Computed values

| formula | space group | system | functional | remark | result |
|---|---|---|---|---|---|
| WTi3C4 | #139 | (100) face, film 8.6 angstroms in thickness | HSE12s | - | calculated band gap 0.00 eV |
| Ba4AgGe | #15 | neutral C in an interstitial position, 24-atom cell, μ_i = μ_i(pure element) | HSE06 | doubtful: it includes the strain energy of another functional's geometry | defect formation energy 1.57 eV |
| KCoCl3 | P63/mmc | - | SCAN+rVV10 | - | largest spin moment on one atom 2.632 μB |
| Hf4ZrC2N3 | I4mm | (110) surface, 6.8 Å film | HSE06 | doubtful | work function 2.50 eV |
| Zr3TiN4 | #139 | - | OFR2 | - | density of states within about 0.2 eV of the Fermi level 0.384 states/eV per atom |
| SrZn2In | #160 | (11-20) face, film 6.6 angstroms in thickness | PBEsol | - | surface energy 0.76 J/m² |
| ScNiNO | #47 | neutral missing O atom, 32-atom host supercell | PBEsol | - | density of states within about 0.4 eV of the Fermi level 0.413 states/eV per atom; net spin moment of the cell 0.001 μB; largest spin moment on one atom 1.096 μB |
| GaAl5N5P | #8 | neutral missing N atom (site 4 of 5), 36-atom cell, μ_i = μ_i(pure element) | PBEsol | - | defect formation energy 5.53 eV |
| MnFe4Ni | Amm2 | (010) surface, 7.1 Å film | HSE06 | - | calculated band gap 0.00 eV |
| hexagonal MgB2 | - | substitutional Bi impurity at the Mg site, doped with 12.5% bismuth | WC | - | density of states within about 0.4 eV of the Fermi level 0.218 states/eV per atom |
| USb2O6 | #12 | sheet, layer count 1 | PET-OMat-S+D3(BJ) (machine-learned potential) | - | cleavage energy 0.66 J/m² |
| Ti4AgCu3Al4 | Amm2 | - | HSE06 | - | density of states within about 0.4 eV of the Fermi level 0.362 states/eV per atom; spin polarisation near the Fermi level 1.40 %; largest spin moment on one atom 1.298 μB |
| NbV3O10 | #1 | - | HSE06 | - | calculated band gap 3.06 eV |
| Sr2PdIn2 | - | (001) film, about 11 Å thick (on the ordered crystal's own axes), with Sn for the outermost In | PBEsol | - | calculated band gap 0.00 eV |
| V3SiC | #62 | neutral missing Si atom, 40-atom host supercell | HSE06 | - | density of states within about 0.4 eV of the Fermi level 0.443 states/eV per atom |
| MgCdZn2S4 | I-42m | Al substituting for Zn, 1 in 8 | r2SCAN | - | lattice constant a 5.583 Å; lattice constant c 11.26 Å; mean distance from the doped site to its 4 nearest neighbours 2.296 Å; change in volume per atom 1.204 % |